Compound; System; Functional; Remark; Initial-state ΔBE(O 1s) vs. the O mean in the defect-free film [eV]; Initial-state contribution to the O 1s binding energy shift, referenced to the same atom with no defect present [eV]
amorphous In-Ga-Zn oxide (In:Ga:Zn = 3:1:2); "O atom (bonded to 4 In; to 4 In and 1 Zn without the defect; 3.78 Å from the defect) at an O vacancy holding two H (charge +2; as one H on metal and a hydroxyl; the missing O was bonded to 1 In and 2 Zn; nearest metals Zn at 1.9 Å, Zn at 2.0 Å, In at 2.1 Å, In at 3.3 Å and Ga at 3.4 Å)"; r2SCAN meta-GGA; "not checked against measurements; a learned potential made the glass; without the cell's charged background, about 0.2 eV higher per unit of positive charge; with the core hole its sign may differ"; -0.12; 0.23
amorphous Ga-Zn oxide (Ga:Zn = 1:5); "O atom (bonded to 1 Ga and 2 Zn; 2.75 Å from the defect) at interstitial H (charge -1; as a hydroxyl; nearest metals Zn at 2.4 Å, Ga at 2.4 Å, Zn at 2.5 Å, Zn at 2.7 Å and Zn at 2.7 Å)"; r2SCAN meta-GGA; "not checked against measurements; a learned potential made the glass; metals trap two of the electrons, and in HSE06 such forms are almost never as stable as charge +1; includes a lasting rearrangement of the glass; without the cell's charged background, about 0.2 eV higher per unit of positive charge; with the core hole its sign may differ"; -0.18; -0.05
a-In–Ga–Zn–O with cation ratio In:Ga:Zn = 10:1:1; "O atom (bonded to 3 In; 3.72 Å from the defect) at interstitial H (charge +1; as a hydroxyl; nearest metals In at 2.8 Å, In at 2.9 Å, In at 2.9 Å, In at 3.0 Å and In at 3.0 Å)"; r2SCAN meta-GGA; "not checked against measurements; a learned potential made the glass; includes a lasting rearrangement of the glass; without the cell's charged background, about 0.2 eV higher per unit of positive charge; with the core hole its sign may differ"; -0.20; -0.07
a-In–Ga–Zn–O with cation ratio In:Ga:Zn = 1:1:2; "O atom (bonded to 2 Ga and 1 Zn; 2.65 Å from the defect) at an O vacancy with one H 3.1 Å away (charge -1; as H on metal; the missing O was bonded to 2 Ga and 1 Zn; the metals nearest to the vacant site are In at 1.8 Å, Zn at 2.1 Å, Ga at 2.7 Å, In at 3.0 Å and Ga at 3.1 Å)"; r2SCAN meta-GGA; "not checked against measurements; a learned potential made the glass; it may ionize in a larger cell; metals trap two of the electrons, and in HSE06 such forms are almost never as stable as charge +1; without the cell's charged background, about 0.2 eV higher per unit of positive charge; with the core hole its sign may differ"; -0.10; 0.14
a-In–Ga–Zn–O with cation ratio In:Ga:Zn = 1:3:6; "O atom (bonded to 1 In and 2 Zn; 3.98 Å from the defect) at interstitial H (charge -1; as a hydroxyl; nearest metals Zn at 2.3 Å, Zn at 2.5 Å, Ga at 2.6 Å, Ga at 2.6 Å and Zn at 2.7 Å)"; r2SCAN meta-GGA; "not checked against measurements; a learned potential made the glass; it may ionize in a larger cell; metals trap two of the electrons, and in HSE06 such forms are almost never as stable as charge +1; without the cell's charged background, about 0.2 eV higher per unit of positive charge; with the core hole its sign may differ"; -0.57; -0.35
a-In–Ga–Zn–O with cation ratio In:Ga:Zn = 4:1:1; "O atom (bonded to 3 In; 2.83 Å from the defect) at an O vacancy (charge 0; the missing O was bonded to 2 In and 1 Ga; nearest metals In at 1.3 Å, In at 1.9 Å, Ga at 2.6 Å, Zn at 3.1 Å and In at 3.9 Å)"; r2SCAN meta-GGA; "not checked against measurements; a learned potential made the glass; with the core hole its sign may differ"; -0.18; -0.16
amorphous Ga2O3; "O atom (bonded to 2 Ga; 3.71 Å from the defect) at an O vacancy holding one H (charge +1; as H on metal; the missing O was bonded to 3 Ga; nearest metals Ga at 1.7 Å, Ga at 2.1 Å, Ga at 2.3 Å, Ga at 3.3 Å and Ga at 3.3 Å)"; r2SCAN meta-GGA; "not checked against measurements; a learned potential made the glass; without the cell's charged background, about 0.2 eV higher per unit of positive charge; with the core hole its sign may differ"; -1.00; 0.09
a-In-Ga-O (cation ratio In:Ga = 2:1); "O atom (bonded to 3 In and 1 Ga; 3.13 Å from the defect) at an O vacancy holding one H (charge +1; as H on metal; the missing O was bonded to 2 In and 1 Ga; nearest metals Ga at 1.9 Å, In at 2.3 Å, In at 2.6 Å, In at 3.2 Å and In at 3.4 Å)"; r2SCAN meta-GGA; "not checked against measurements; a learned potential made the glass; without the cell's charged background, about 0.2 eV higher per unit of positive charge; with the core hole its sign may differ"; 0.20; 0.18
amorphous In-Zn oxide (In:Zn = 1:3); "O atom (bonded to 1 In and 2 Zn; 3.19 Å from the defect) at an O vacancy (charge 0; the missing O was bonded to 1 In and 3 Zn; nearest metals Zn at 1.8 Å, Zn at 1.9 Å, In at 2.2 Å, Zn at 2.8 Å and Zn at 3.4 Å)"; r2SCAN meta-GGA; "not checked against measurements; a learned potential made the glass; with the core hole its sign may differ"; -0.60; 0.14
a-In–Ga–Zn–O with cation ratio In:Ga:Zn = 1:2:1; "O atom (bonded to 1 In, 2 Ga and 1 Zn; 3.61 Å from the defect) at interstitial H (charge -1; as H on metal; nearest metals Zn at 1.7 Å, Ga at 1.9 Å, Zn at 2.4 Å, Ga at 2.5 Å and In at 3.4 Å)"; r2SCAN meta-GGA; "not checked against measurements; a learned potential made the glass; usually not the lowest form at this charge; without the cell's charged background, about 0.2 eV higher per unit of positive charge; with the core hole its sign may differ"; 0.39; -0.31
a-In-Zn-O (cation ratio In:Zn = 1:1); "O atom (bonded to 1 In and 3 Zn; 3.00 Å from the defect) at interstitial H (charge +1; as a hydroxyl; nearest metals In at 2.6 Å, In at 2.6 Å, In at 2.8 Å, Zn at 2.9 Å and Zn at 3.1 Å)"; r2SCAN meta-GGA; "not checked against measurements; a learned potential made the glass; without the cell's charged background, about 0.2 eV higher per unit of positive charge; with the core hole its sign may differ"; 0.36; -0.08
a-In-Zn-O (cation ratio In:Zn = 5:1); "O atom (bonded to 3 In; 3.18 Å from the defect) at interstitial H (charge +1; as a hydroxyl; nearest metals In at 2.6 Å, In at 2.8 Å, In at 2.9 Å, In at 2.9 Å and In at 3.1 Å)"; r2SCAN meta-GGA; "not checked against measurements; a learned potential made the glass; without the cell's charged background, about 0.2 eV higher per unit of positive charge; with the core hole its sign may differ"; -0.22; 0.11